Computed values

Within HSE, cristobalite-type boron orthophosphate is found to have a computed smallest direct band-gap energy E_g,dir of 9.63 eV, a volumetric mass density of 2.73 g/cm^3 and a formation energy ΔE_cp relative to the most competing phases of -199 meV per atom. When it is measured, the density is 2.81 g/cm³.

Within r²SCAN, Li3CaC2 [P-1] is found to have a maximum zone-center phonon frequency without the nonanalytic correction of 1632 1/cm, a minimum optical vibrational frequency of 102 1/cm and an RMS phonon frequency of 486 1/cm.